According to r²SCAN, B at the coincidence interface of Ru(0001) with bcc Ta(110) (one solute atom per 0.76 nm², matched at 6:5 surface cells, rotated by 19.5°, Ta strained by 0.2% and -1.8%) (remark: not checked against measurements; an idealized interface, with no sites tried inside the Ta; the conductor would break within itself first) has a free-surface segregation energy from an interstitial site in bulk Ru (negative if bound), solute on the Ru fracture surface of -1.13 eV. At the r²SCAN level, C at the Ru(0001)/TiN(111) coincidence interface with N-terminated TiN (area per solute 1.01 nm², supercell with 16:13 surface cells, rotation angle 13.9°, in-plane strains in TiN of 0.3% and 0.3%) (remark: not checked against measurements; an idealized interface, with no sites tried inside the TiN) shows a bulk-to-free-surface segregation energy of an interstitial solute, bulk Ru to TiN fracture surface (negative ⇒ segregation favoured) of -0.84 eV. According to r²SCAN, N at the coincidence interface of Ru(0001) with N-terminated wurtzite AlN(000-1) (area per solute 0.76 nm², supercell with 4:3 surface cells, rotation angle 30°, in-plane strains in AlN of 0.5% and 0.5%) (remark: not checked against measurements; an idealized interface, with no sites tried inside the AlN) has a free-surface segregation energy from an interstitial site in bulk Ru (negative if bound), solute on the Ru fracture surface of -3.11 eV. According to r²SCAN, H at the coincidence interface of Ru(0001) with β-Si3N4(0001) (one solute atom per 1.58 nm², matched at 25:3 surface cells, rotated by 30°, Si3N4 strained by 2.6% and 2.6%) (remark: not checked against measurements; an idealized interface, with no sites tried inside the Si3N4; may not be fully relaxed; includes a transfer of charge that parted faces wouldn't have) has a bulk-to-free-surface segregation energy of an interstitial solute, bulk Ru to Si3N4 fracture surface (negative ⇒ segregation favoured) of -1.34 eV.